BeCdTe2 in P-4m2
functional: r2SCAN shifted to the HSE06 gap with spin–orbit coupling
refractive index at 589 nm (E ⊥ c): 2.92
refractive index along the c axis at 589 nm: 2.98

GaGd4SbS9 in Aea2
functional: r2SCAN shifted to the HSE06 gap
real part of the refractive index for E ∥ a at 589 nm: 2.91
refractive index along the b axis at 589 nm: 2.83
refractive index along the c axis at 589 nm: 2.75

K2AsH in Cmcm
functional: r2SCAN+rVV10 shifted to the HSE06 gap
real part of the refractive index for E ∥ a at 589 nm: 2.51
refractive index along the b axis at 589 nm: 1.94
refractive index along the c axis at 589 nm: 2.51

RaInIO6 in P312
functional: r2SCAN shifted to the HSE06 gap
refractive index at 589 nm (E ⊥ c): 1.82
refractive index along the c axis at 589 nm: 1.80

Mn3NaRb2F12 in P-1
functional: r2SCAN+U shifted to the HSE06 gap
n (λ = 589 nm, E at 42° to a): 1.53
refractive index n at 19° from [010] (λ = 589 nm): 1.55
refractive index n for 589 nm light polarised at 42° to the c axis: 1.56

MgPb2Br6 in C2/m
functional: r2SCAN+rVV10 shifted to the HSE06 gap
refractive index n for 589 nm light polarised at 26° to the c axis: 2.26
refractive index along the b axis at 589 nm: 2.27
n (λ = 589 nm, E at 24° to a): 2.31

BiN2F3 in P21/m
functional: r2SCAN shifted to the HSE06 gap with spin–orbit coupling
refractive index n for 589 nm light polarised at 21° to the c axis: 1.56
refractive index along the b axis at 589 nm: 1.61
n (λ = 589 nm, E at 17° to a): 1.72

WCa2N3 in P-1
functional: r2SCAN shifted to the HSE06 gap
refractive index n at 37° from [010] (λ = 589 nm): 2.63
n (λ = 589 nm, E at 22° to a): 2.81
refractive index n for 589 nm light polarised at 41° to the c axis: 3.03

GeTa3P6O24 in R3
functional: r2SCAN shifted to the HSE06 gap
refractive index at 589 nm (E ⊥ c): 1.71
refractive index along the c axis at 589 nm: 1.42

VInTe3 in P21/m
functional: r2SCAN+rVV10 shifted to the HSE06 gap
refractive index at 589 nm for light polarized nearly perpendicular to the ab plane: 3.54
refractive index along the b axis at 589 nm: 3.65
n (λ = 589 nm, E at 9° to a): 4.15

Ba2BN2Cl in R-3m
functional: r2SCAN shifted to the HSE06 gap
refractive index at 589 nm (E ⊥ c): 1.87
refractive index along the c axis at 589 nm: 1.96

ZnGdCsTe3 in Cmcm
functional: r2SCAN+rVV10 shifted to the HSE06 gap
real part of the refractive index for E ∥ a at 589 nm: 2.97
refractive index along the b axis at 589 nm: 2.65
refractive index along the c axis at 589 nm: 2.92